Calculated properties

According to DFT-PBE, Rb3Cu4Se4 (40-1) (C2/m) has a WF of 3.38 eV. According to HSE06+D3, Pb2SnClF5 (P4mm) has a calculated minimum vertical gap between the valence and conduction bands of 4.26 eV, a density of 7.14 g/cm³ and a ΔE vs. competing phases of 18 meV/atom. According to HSE (25% exact exchange in Si, 33% in Ge) defect energies with mass action, Si, doped with 10^19.1 cm⁻³ B, grown at 1150 °C with 10^−2.5 bar of hydrogen, annealed at 400 °C (remark: an upper limit) has a base-10 logarithm of the compensating charge per cubic centimeter of 12. According to r2SCAN+rVV10, defect chalcopyrite CdAl2S4 (I-4) has a net spin moment of 0.00 μ_B/atom. According to DFT-r2SCAN, Hg3Se2Cl2 (I213) has a net spin moment of 0.00 μ_B/atom. According to DFT-r2SCAN, CeTh2O6 (P-3m1) has a density of 9.07 g/cm³, a ΔE vs. competing phases of 7 meV/atom and a cohesive energy Ec of 7.68 eV per atom. According to DFT-r2SCAN, LiNbO2 (P63/mmc) has a net spin moment of 0.00 μ_B/atom. At the PBE hop and exchange barriers with kinetic Monte Carlo level, Cu/Rh(100) grown at 350 K with a flux of 0.1 ML s⁻¹ shows a fraction of atoms exchanged into the seed layer of 0.0 %. According to DFT-r2SCAN, IrPtGe (101) (Pnma) has a WF of 4.93 eV. At the DFT-HSE06 level, PaON (P4/nmm) shows a calculated minimum vertical gap between the valence and conduction bands of 3.09 eV. In the lab, K3Sb (Fm-3m) shows a density of 2.59 g/cm³ (cubic, X-ray density). According to r2SCAN+rVV10, cubic K3Sb has a density of 2.70 g/cm³, a ΔE vs. competing phases of -65 meV/atom and a cohesive energy Ec of 1.94 eV per atom. At the G₀W₀@r2SCAN, with the vacuum from r2SCAN level, the (0001) surface of NaScO2 (P63/mmc) shows a G₀W₀ ionisation potential (IP) of 3.35 eV and an electron affinity from one-shot GW of -3.43 eV. According to r2SCAN, with faces that PET-OMat relaxed and DFT didn't, InGaF6 (R-3) has an E_f of a 5 nm particle (ML-relaxed slabs, no DFT relaxation) of -2.793 eV per atom. At the DFT-r2SCAN level, LaNi2In (Pmma) shows an E_form of -0.42 eV per atom. According to r2SCAN+rVV10, CsLiCdS2 (I-4m2) has an E_form of -1.28 eV per atom. At the PET-MAD level, TiNbSi3Sb (100) (Cmcm) shows an adsorption energy of intact H2 from a machine-learned potential, with geometries optimized by the same potential of -0.53 eV. According to DFT-r2SCAN, Rb2SrCl4 (C2) has a density of 3.09 g/cm³, a ΔE vs. competing phases of 27 meV/atom and a cohesive energy Ec of 3.69 eV per atom. At the DFT-PBE level, the (210) surface of BiO2 (Fm-3m) (another cut) shows a surface energy of 0.60 J/m^2. According to the free ion's multiplets, UZrB24 (R-3m) has an effective magnetic moment of the free f ion at 300 K of 3.7 μB. At the r2SCAN+rVV10 level, Ac3Ni4Si4 (001) (I4/mmm) (no spin) shows a surface energy of 0.51 J/m^2. According to DFT-r2SCAN, CuS (21-30) (P63mc) has a WF of 5.73 eV. At the PBE with harmonic transition-state theory and trapping level, H in W (c_Ti = 10 ppm, T = 295 °C) shows a log₁₀[D_app/(m² s⁻¹)] of -8.456 and a common logarithm of the permeability in mol/(m s √Pa) of -17.60. According to DFT-r2SCAN, Cs2Cu9Te2Se5 (I4mm) has an E_form of -0.41 eV per atom. At the r2SCAN+rVV10 level, Be2PoTe (P3m1) shows an atomic volume of 23.6 Å³ per atom. According to the study of a defect (r2SCAN+rVV10, against HSE06's band edges), a H interstitial defect (H_{i}) in AgCuI2 (I-42d) has a defect formation energy (DFE) with EF at the center of the band gap, under defect-favoring growth conditions of 1.66 eV. According to VASP (PBE, full mesh), Te–Ga in 1.9 µm of silicon, doped to 2e14 cm⁻³ has a position of the first defect level above the top of the valence band of 0.878 eV, a last level's depth below the conduction band minimum of 0.276 eV and a log₁₀ of the dark current density J_dark of -20.3 A/cm². According to r2SCAN+rVV10, VReO6 (C2) has an E_form of -2.01 eV per atom. According to PBE with spin-orbit coupling, by independent particles and with the shift to HSE06's gap, at long wavelengths, KZnSb (P-6m2) (gap: HSE06, wavelength: 589, thickness: 500) has a n(0) (IPA, with SOC) of 3.09 and a static birefringence Δn (IPA, with SOC) of 1.211. According to VASP (PBE, initial state), the Si–O–Si(O)(O) dimer terminated by H (left) and OCH3 (right) at +2% strain has an O 1s core-level shift of -0.26 eV, a left-atom Si 2p BE shift of 0.50 eV and a Si 2p binding energy shift of the right atom of 1.57 eV. At the DFT-HSE06 level, Pr2Ti2O5S2 (I4/mmm) (remark: 4f levels left out) shows a calculated band gap of 2.06 eV. At the DD-RSH-CAM with spin-orbit coupling level, LaOI (P4/nmm) shows an offset of the lowest direct gap above the band gap calculated with DD-RSH-CAM of 0.00 eV. At the DFT-r2SCAN level, Mg2Ni5B2 (R-3m) shows an E_form of -0.29 eV per atom.